Calculated properties

Compound; Space group; Case; Theory; Remark; Result
Sr3GeSe4; Pmn2_1; v(Sr)^{0} center (site 2 of 2), cell size N_atoms = 32; r2SCAN meta-GGA; -; computed gap between filled and empty levels 0.880 eV
Cd4HgZn3Se8; P3m1; As substituting for Se (site 4 of 8), 1 in 24; HSE06 hybrid DFT; -; computed gap between filled and empty levels 0.000 eV
Mn2CoAl; F-43m; Sb(Al) center, 25% Sb substitution; MS-B86bl; -; computed gap between filled and empty levels 0.000 eV
Pb3SnSe2Te2; P4mm; Sb(Sn) center, 1 in every 4 substituted; HSE06 hybrid DFT; -; computed gap between filled and empty levels 0.000 eV
BeHg3Se2Te2; Pmm2; Br(Se) center (next to 4 Hg), 1 in every 8 substituted; DFT (PBEsol); -; computed gap between filled and empty levels 0.000 eV
Cd3Zn3Se2Te4; P3m1; In(Zn) center (site 2 of 3), 1 in every 9 substituted; DFT (PBEsol); -; computed gap between filled and empty levels 0.000 eV
ordered SnSe1.5Te0.5; Pm; Ge(Sn) center (next to 5 Se and 1 Te), 1 in every 8 substituted; optB86b-vdW; -; computed gap between filled and empty levels 0.000 eV
Mg2TiO4; Pbam; V substituting for Ti, 1 in 4; HSE06 hybrid DFT; -; "computed gap between filled and empty levels 3.063 eV; net spin moment of the cell 1 μB; largest spin moment on one atom 0.854 μB"
In3N2P; R3; neutral P vacancy (site 1 of 2), 24-atom cell; BLYP+D3(BJ); -; computed gap between filled and empty levels 0.000 eV
In4NP3; Amm2; v(In)^{0} center (next to 4 P), cell size N_atoms = 32; vdW-DF-cx; doubtful: the moment doesn't fit the electron count, so bands are partly filled on this k-mesh; computed gap between filled and empty levels 0.000 eV
Ga3Al3AsSb5; P3m1; Cd substituting for Ga (site 2 of 3), 1 in 12; r²SCAN50; -; computed gap between filled and empty levels 0.000 eV
L12 Pd3Sn; Pm-3m; Au(Sn) center, 6.25% Au substitution; DFT (PBEsol); -; computed gap between filled and empty levels 0.000 eV